{"compound": "RaThN2", "space_group": "P6_3/mmc", "system": "neutral N vacancy (V_N), supercell of 32 atoms", "method": "r²SCAN", "mean outward shift of the defect site's first shell of neighbours [Å]": 0.089, "largest shift of a host atom [Å]": 0.092}
{"compound": "Pd3NiS4", "space_group": "P42/m", "system": "neutral Ni vacancy, 32-atom cell", "method": "r²SCAN", "mean outward shift of the defect site's first shell of neighbours [Å]": 0.030, "largest shift of a host atom [Å]": 0.048}
{"compound": "Ti2Mo2N3", "space_group": "I4/mmm", "system": "neutral N vacancy (V_N) (next to 4 Mo and 2 Ti), supercell of 35 atoms", "method": "r²SCAN", "mean outward shift of the defect site's first shell of neighbours [Å]": -0.056, "largest shift of a host atom [Å]": 0.093}
{"compound": "NaAgIn2Te4", "space_group": "I-4", "system": "neutral Ag on the In site (Ag_In) (site 2 of 2), supercell of 32 atoms", "method": "r²SCAN", "mean outward shift of the defect site's first shell of neighbours [Å]": -0.045, "largest shift of a host atom [Å]": 0.080}
{"compound": "Fe2CrCSn", "space_group": "P4/mmm", "system": "neutral Fe on the Cr site (Fe_Cr), supercell of 30 atoms", "method": "r²SCAN", "mean outward shift of the defect site's first shell of neighbours [Å]": -0.076, "largest shift of a host atom [Å]": 0.076}
{"compound": "YbMgSn", "space_group": "P31m", "system": "neutral Yb-on-Mg antisite, 27-atom cell", "method": "r²SCAN", "mean outward shift of the defect site's first shell of neighbours [Å]": 0.042, "largest shift of a host atom [Å]": 0.088}
{"compound": "fluorite PuO2", "system": "neutral O vacancy (V_O), supercell of 24 atoms", "method": "PBEsol", "mean outward shift of the defect site's first shell of neighbours [Å]": 0.060, "largest shift of a host atom [Å]": 0.124}
{"compound": "A-site-ordered perovskite YV4Cu3O12", "system": "neutral O vacancy (Vac_O), supercell of 40 atoms", "method": "r²SCAN", "mean outward shift of the defect site's first shell of neighbours [Å]": 0.026, "largest shift of a host atom [Å]": 0.202}
{"compound": "BaCo2Ga9", "space_group": "P6/mmm", "system": "neutral Ga-on-Co antisite, 24-atom cell", "method": "r²SCAN", "mean outward shift of the defect site's first shell of neighbours [Å]": 0.061, "largest shift of a host atom [Å]": 0.146}
{"compound": "LaZrN2", "space_group": "R-3m", "system": "neutral N vacancy, 28-atom cell", "method": "r²SCAN", "mean outward shift of the defect site's first shell of neighbours [Å]": 0.129, "largest shift of a host atom [Å]": 0.130}
{"compound": "Sr2NiAuN", "space_group": "P4/mmm", "system": "neutral N vacancy (V_N), supercell of 30 atoms", "method": "r²SCAN", "mean outward shift of the defect site's first shell of neighbours [Å]": 0.079, "largest shift of a host atom [Å]": 0.079}
{"compound": "La4SbAs2Te", "space_group": "P2/m", "system": "neutral Sb vacancy (V_Sb), supercell of 32 atoms", "method": "r²SCAN", "mean outward shift of the defect site's first shell of neighbours [Å]": 0.048, "largest shift of a host atom [Å]": 0.074}
{"compound": "VTa4NbC6", "space_group": "P3m1", "system": "neutral Ta vacancy (Vac_Ta) (site 1 of 4), supercell of 48 atoms", "method": "r²SCAN", "mean outward shift of the defect site's first shell of neighbours [Å]": 0.036, "largest shift of a host atom [Å]": 0.168}
{"compound": "BaMgAuZn", "space_group": "R3m", "system": "neutral Au vacancy (V_Au), supercell of 32 atoms", "method": "r²SCAN", "mean outward shift of the defect site's first shell of neighbours [Å]": 0.007, "largest shift of a host atom [Å]": 0.130}
{"compound": "MgCd3STe3", "space_group": "R3m", "system": "neutral Mg vacancy (V_Mg), supercell of 32 atoms", "method": "r²SCAN", "mean outward shift of the defect site's first shell of neighbours [Å]": -0.186, "largest shift of a host atom [Å]": 0.286}
{"compound": "Cd6SnO8", "space_group": "Fm-3m", "system": "neutral O vacancy (V_O) (5-fold site), supercell of 30 atoms", "method": "r²SCAN", "mean outward shift of the defect site's first shell of neighbours [Å]": -0.004, "largest shift of a host atom [Å]": 0.072}
{"compound": "La2AuGe", "space_group": "P21/m", "system": "neutral La-on-Au antisite, 32-atom cell", "method": "r²SCAN", "mean outward shift of the defect site's first shell of neighbours [Å]": 0.080, "largest shift of a host atom [Å]": 0.213}
{"compound": "Si4GeSn3", "space_group": "P3m1", "system": "neutral Ge-on-Si antisite (site 2 of 4), 32-atom cell", "method": "r²SCAN", "mean outward shift of the defect site's first shell of neighbours [Å]": 0.037, "largest shift of a host atom [Å]": 0.042}
{"compound": "Ta3W5", "space_group": "Im-3m", "system": "neutral W vacancy (V_W) (next to 6 Ta and 2 W), supercell of 32 atoms", "method": "r²SCAN", "mean outward shift of the defect site's first shell of neighbours [Å]": -0.061, "largest shift of a host atom [Å]": 0.073}
{"compound": "YHfSb", "space_group": "P4/nmm", "system": "neutral Hf vacancy (V_Hf), supercell of 24 atoms", "method": "r²SCAN", "mean outward shift of the defect site's first shell of neighbours [Å]": -0.046, "largest shift of a host atom [Å]": 0.112}
{"compound": "ScNi6P4", "space_group": "P-6m2", "system": "neutral P vacancy (V_P) (9-fold site), supercell of 33 atoms", "method": "r²SCAN", "mean outward shift of the defect site's first shell of neighbours [Å]": 0.023, "largest shift of a host atom [Å]": 0.085}
{"compound": "Mo2Re2S5Te3", "space_group": "Pm", "system": "neutral Re vacancy (4-fold site), 48-atom cell", "method": "r2SCAN+rVV10", "mean outward shift of the defect site's first shell of neighbours [Å]": 0.009, "largest shift of a host atom [Å]": 0.149}
{"compound": "RhPd2Cu9", "space_group": "P4/mmm", "system": "neutral Cu vacancy (site 3 of 4), 48-atom cell", "method": "r²SCAN", "mean outward shift of the defect site's first shell of neighbours [Å]": -0.017, "largest shift of a host atom [Å]": 0.079}
{"compound": "Mg2MoPd9", "space_group": "P4/mmm", "system": "neutral Pd on the Mo site (Pd_Mo), supercell of 48 atoms", "method": "r²SCAN", "mean outward shift of the defect site's first shell of neighbours [Å]": 0.043, "largest shift of a host atom [Å]": 0.046}